Calculated properties

* amorphous InGaZnO₄ quenched at 3 K/ps, O atom (neighbours Zn at 1.98 Å (which has 4 O), In at 2.03 Å (4 O), In at 2.13 Å (6 O); 2.42 Å from the defect) at an O vacancy (charge +2; the missing O was bonded to 1 In, 1 Ga and 2 Zn; nearest metals Zn at 2.1 Å, Zn at 2.3 Å, In at 2.5 Å, Zn at 3.0 Å and Ga at 3.1 Å): r²SCAN (remark: not checked against measurements; a learned potential made the glass; includes a lasting rearrangement of the glass; without the cell's charged background, about 0.2 eV higher per unit of positive charge; with the core hole its sign may differ) initial-state O 1s core-level binding energy shift relative to the O average in the defect-free film 0.67 eV, initial-state contribution to the O 1s binding energy shift, referenced to the same atom with no defect present 1.15 eV
* amorphous In-Ga-Zn-O (In:Ga:Zn = 3:2:1), O atom (bonded to 3 In; to 2 In and 1 Ga without the defect; 1.79 Å from the defect) at an O vacancy (charge +2; the missing O was bonded to 2 In and 1 Ga; nearest metals In at 2.0 Å, In at 2.4 Å, Ga at 2.6 Å, Ga at 3.0 Å and Ga at 3.4 Å): r²SCAN (remark: not checked against measurements; a learned potential made the glass; without the cell's charged background, about 0.2 eV higher per unit of positive charge; with the core hole its sign may differ) initial-state O 1s core-level binding energy shift relative to the O average in the defect-free film 0.27 eV, initial-state contribution to the O 1s binding energy shift, referenced to the same atom with no defect present 0.17 eV
* amorphous In-Ga-Zn-O (In:Ga:Zn = 2:2:1), O atom (bonded to 1 In, 1 Ga and 1 Zn; 3.72 Å from the defect) at interstitial H (charge -1; as a hydroxyl; nearest metals Zn at 2.6 Å, In at 2.7 Å, In at 2.8 Å, In at 3.0 Å and Ga at 3.2 Å): r²SCAN (remark: not checked against measurements; a learned potential made the glass; metals trap two of the electrons, and in HSE06 such forms are almost never as stable as charge +1; includes a lasting rearrangement of the glass; without the cell's charged background, about 0.2 eV higher per unit of positive charge; with the core hole its sign may differ) initial-state O 1s core-level binding energy shift relative to the O average in the defect-free film 0.20 eV, initial-state contribution to the O 1s binding energy shift, referenced to the same atom with no defect present -0.12 eV
* amorphous In-Ga-Zn-O (In:Ga:Zn = 4:1:1), O atom (bonded to 3 In and 1 Ga; to 2 In and 1 Ga without the defect; 3.08 Å from the defect) at an O vacancy holding one H (charge +1; as H on metal; the missing O was bonded to 2 In and 1 Ga; nearest metals In at 2.0 Å, In at 2.2 Å, Ga at 2.9 Å, In at 3.3 Å and In at 3.9 Å): r²SCAN (remark: not checked against measurements; a learned potential made the glass; includes a lasting rearrangement of the glass; without the cell's charged background, about 0.2 eV higher per unit of positive charge; with the core hole its sign may differ) initial-state O 1s core-level binding energy shift relative to the O average in the defect-free film 0.29 eV, initial-state contribution to the O 1s binding energy shift, referenced to the same atom with no defect present 0.14 eV